First-principles data

Calculations on a Ga atom (bonded to 4 O; 2.97 Å from the defect) at an O vacancy holding one H (charge +1; as H on metal; the missing O was bonded to 2 In and 1 Zn; nearest metals Zn at 2.1 Å, In at 2.1 Å, In at 2.1 Å, Ga at 3.0 Å and Zn at 3.5 Å) in a-InGaZnO4 model prepared by cooling at 3 K/ps with r²SCAN (remark: such values missed their lab check; a learned potential made the glass; the sign means little, as η is near 1) yield a quadrupole interaction constant C_Q of the ⁷¹Ga nucleus of -18.6 MHz and an asymmetry parameter η of the electric field gradient tensor of 0.90.
Calculations on the etch step (*O)3SiF + HF(g) + MeOH(g) → (*O)2SiF2 + *OH + CH3OH(g) (HF breaking the Si-O back bond, with MeOH as the proton's relay) on low-cristobalite SiO2(101) carrying 4.9 single silanol (≡Si–OH) sites per nm² (in-plane cell area of 1.63 nm²) with HSE06-D3(BJ)//r2SCAN+rVV10 with a ωB97M-V cluster correction (remark: not checked against measurements) yield a pre-reaction coadsorption energy of the two molecules (negative values indicate binding) of -1.37 eV, an overall reaction energy (isolated reactants to isolated products) of 0.20 eV and an energy of the adsorbed products relative to the separated reactants of -0.41 eV.
With scalar-relativistic LDA, we obtain for a pair of neutral Mo and Te atoms in vacuum (ΔE = E_pair − ΣE_atom, lowest electronic state identified) (remark: not checked against measurements) an interaction potential at an internuclear distance of 2.4 Å of -3.726 eV.
Calculations on the gas-phase dissociative ionization e⁻ + HfCp2(OMe)2 → HfCp(OMe)2⁺ + Cp + 2 e⁻ with PBE0-D3(BJ)//ωB97X-D3(BJ) (remark: not checked against measurements) yield a thermochemical reaction threshold ΔE(0 K) of 9.17 eV.
Calculations on an O atom (neighbours Ga at 1.83 Å (which has 4 O), Ga at 1.86 Å (4 O), Ga at 1.96 Å (5 O)) in amorphous In-Ga-O with In:Ga = 1:1 (quenched structure 3, no defects, broadening of 1 eV, energy axis shifted so the ZnO peak matches experiment) with r2SCAN with a full core hole (remark: not checked against measurements; a learned potential made the glass) yield a σ_peak (O K-edge absorption, 1st of 2 peaks) of 1.37 Mb and an O K-edge absorption cross section at the 2nd of 2 peaks of 0.44 Mb.
Calculations on the reaction Si2H6* + Br* → SiH3SiH2* + HBr* on Si-terminated C54-TiSi2(111) precovered with 8.8 Br per nm² (A = 1.36 nm²) with harmonic transition-state theory on rev-vdW-DF2 (remark: this method missed its lab check on clean surfaces' barriers; the surface itself rearranges; an adsorbed state may be short-lived; the layer rearranges into a higher form than its reference, and a lower one may exist; the layer has a lower arrangement that the search missed; the barrier may be too high, as the path starts above the reactants' lowest state; the layer rearranges into a lower form than its reference; the search may have missed a lower arrangement of the layer; may include a further rebuilding of the surface; the layer is metastable) yield a log10(k_rev/s⁻¹) at 300 °C, per site at unit coverages of 5.5.
Calculations on a Si dangling bond with three C back bonds near the interface of SiO2 on 4H-SiC{0001} polar faces (0.8 Å into the 4H-SiC from interface 1, the Si face, (0001), of 4H-SiC against SiO2, total charge 0, reaction: Si• + HCl → Si-Cl + H) with RPBE (remark: one path at one site in one model; the released atom ends up bonded, not free; not checked against measurements) yield an energy of the transition state with respect to the neutral dangling bond plus free HCl of 2.89 eV, an energy of the final state with respect to the neutral dangling bond plus free HCl of 0.82 eV and a reaction energy for infinitely separated reactants and products of 2.36 eV.
Calculations on an O vacancy near the interface of amorphous HfO2 on monolayer WSe2 (6.3 Å into the amorphous HfO2 from interface 2, at a site bonded to 3 Hf) with HSE06+D3(BJ) (remark: one site in one model; one charge is only metastable; the defect moves or rebonds away from this site; not converged with the cell's size; a lower structure may be missing; this method missed its lab check; includes rebonding) yield a vertical level above valence band of monolayer WSe2 (charge +1 to +2) of -0.32 eV and a mass-weighted distortion ΔQ (+2/+1) of 29.4 amu^½ Å.
Calculations on the Al adatom on Al-terminated C2/m CuAl(110) (ideal cut, lowest-energy termination, cell with β = 125°) with r²SCAN (remark: not checked against measurements; this ideal face wouldn't be stable in equilibrium; the path runs obliquely to this direction) yield a harmonic TST attempt frequency for the [1-10] hop of 8.0 THz and a TS imaginary frequency, magnitude, [1-10] direction of 1.4 THz.
With optB88-vdW//rev-vdW-DF2, we obtain for SiHF* dissociation to SiF* + H* at the (211) surface of rhodium (remark: the same calculation in rev-vdW-DF2 missed its lab check) an energy barrier for the surface reaction from the adsorbed initial state of 0.14 eV.
Calculations on nitrogen vacancy near the interface of (0001)-oriented GaN with Al2O3 (6.1 Å inside GaN from its N-polar (000-1) interface with Al2O3 (interface 2), bonded to 4 Ga) with r²SCAN (remark: one site in one model; not converged with the cell's size; the same calculation in HSE06 missed its lab check) yield a thermodynamic charge transition level ε(+3/+1) referenced to the GaN valence band maximum of 0.08 eV.
With RPBE//r2SCAN+rVV10, we obtain for the removal of one surface atom as SiF(g) on Cl-terminated Si(111) (one Cl per top Si atom) with 2.6 Cl per nm² replaced by F (cell area 1.15 nm²) (remark: not checked against measurements; an upper bound) an energy required for removal at the least strongly held site found, any ligands being taken from the surface of 5.04 eV.